Simulation summary

* beta-Si3N4 in P63/m, Ge on Si's site next to a vacancy of N, in its lowest form at each charge: DFT-r2SCAN (remark: not checked against measurements) V_rel (q = -1, EF = VBM) 1.0 Å3, relaxation volume in charge state -1 with the Fermi level at the conduction band minimum -1.3 Å3, linear strain dependence of the formation energy under in-plane biaxial tension on (001), defect charge -1, Fermi level pinned at the valence band edge 162 meV/%, dE_f/dε for uniaxial stress ∥ [100] (ε > 0 in tension, q = -1, EF = E_VBM, min. over orientations) -3 meV/%, max. dE_f/dε over orientations (uniaxial stress ∥ [100], tensile ε > 0, q = -1, EF = E_VBM) 102 meV/%
* Al3Ta in #139, additional atom of tantalum, on the Al sublattice, displacing the host Al, D0_22 type: DFT-r2SCAN (remark: a host atom left its site as it relaxed) relaxation volume in a 256-site supercell 25.2 Å3, separation between the defect atom and its nearest Ta neighbour 2.78 Å
* low quartz (SiO2), V_Si–P_Si complex, lowest formation energy configuration for each q: DFT-HSE06 (remark: depends on the cell's size; not checked against measurements) V_rel (q = +1, EF = VBM) -35.1 Å3, relaxation volume in charge state +1 with the Fermi level at the conduction band minimum -18.2 Å3
* zinc blende GaAs, Li_i–Ga_As complex, lowest formation energy configuration for each q: DD-r2SCAN (remark: the spin is unsure) V_rel (q = +1, EF = VBM) 14.0 Å3, relaxation volume in charge state +1 with the Fermi level at the conduction band minimum 32.3 Å3, biaxial strain coefficient of the defect formation energy ((001) plane, tensile positive), lowest value over all orientations, charge state +1, Fermi energy at the valence-band edge -100 meV/%, biaxial strain coefficient of the defect formation energy ((001) plane, tensile positive), highest value over all orientations, charge state +1, Fermi energy at the valence-band edge -62 meV/%, dE_f/dε for uniaxial stress ∥ [110] (ε > 0 in tension, q = +1, EF = E_VBM, min. over orientations) -70 meV/%, max. dE_f/dε over orientations (uniaxial stress ∥ [110], tensile ε > 0, q = +1, EF = E_VBM) 9 meV/%